First-principles data

According to PBEsol, sodium aluminum tin oxide (NaAlSnO4) in #82 has a bulk modulus B0 of 44 GPa. According to PET-OMat-S (machine-learned potential), SnPd2Mg2Sr2Ge3 in #5 has a bulk modulus B0 of 58 GPa. According to HSE06, Ca4PCl5 in #12 has a bulk modulus B0 of 22 GPa. According to PBEsol, intermetallic FeBi2 in #58 (remark: doubtful: it relaxed to a cell whose proportions differ from the given one's by over 8%) has a bulk modulus B0 of 76 GPa. At the PBEsol level, lanthanum lead oxide (La6Pb3O2) in #139 shows a bulk modulus B0 of 61 GPa. At the PET-MAD-S 1.6 (machine-learned potential) level, Sr2SH2 in #139 shows a bulk modulus B0 of 49 GPa. According to PBEsol, indium aluminum arsenide (In2Al3As5) in #44 has a bulk modulus B0 of 65 GPa. At the PBEsol level, Sr2PdGa3 in Pmm2 (remark: doubtful: it relaxed to a cell whose proportions differ from the given one's by over 8%) shows a bulk modulus B0 of 46 GPa. According to PET-OMat-S (machine-learned potential), BaSrAu4Ag2Zn4 in C2/m has a bulk modulus B0 of 59 GPa. At the PBEsol level, magnesium silver platinum antimonide (Mg2AgPtSb2) in #115 shows a bulk modulus B0 of 82 GPa. At the PET-MAD-S 1.6 (machine-learned potential) level, Mg4ZnO5 in R-3m shows a bulk modulus B0 of 163 GPa. According to PET-MAD-S 1.6+D3(BJ) (machine-learned potential), Cs3RbTeHI in I4mm has a bulk modulus B0 of 12 GPa. At the PBEsol level, Sc4BiSb3 in Cmmm shows a bulk modulus B0 of 70 GPa. According to rigid-ion Morse (force field), calcium zinc oxide (Ca2ZnO3) in #36 has a bulk modulus B0 of 98 GPa. According to MACE-MPA-0 (machine-learned potential), intermetallic HfZr3Mo6Cr2 in #160 has a bulk modulus B0 of 170 GPa. At the BLYP level, intermetallic Nb2ReZn in #123 shows a bulk modulus B0 of 159 GPa. According to LC-ωPBE, Zn3Ca2BaO3S3 in #146 has a bulk modulus B0 of 75 GPa. At the HSE12s level, Rb3AgTe in P63/m shows a bulk modulus B0 of 12 GPa. At the MACE-MPA-0 (machine-learned potential) level, calcium nickel boride (CaNi2B2) in #15 shows a bulk modulus B0 of 117 GPa. At the HSEsol level, intermetallic CoCuAl2 in #44 shows a bulk modulus B0 of 164 GPa. At the HSE06 level, lanthanum ruthenium rhodium arsenide (LaRuRhAs2) in #119 shows a bulk modulus B0 of 110 GPa. According to MACE-MPA-0 (machine-learned potential), intermetallic Cu2NiPt in #123 has a bulk modulus B0 of 165 GPa. According to MACE-MPA-0 (machine-learned potential), intermetallic Ru3Zn in #187 has a bulk modulus B0 of 248 GPa. At the AM05 level, potassium calcium cadmium antimonide (K2CaCdSb2) in #115 shows a bulk modulus B0 of 21 GPa.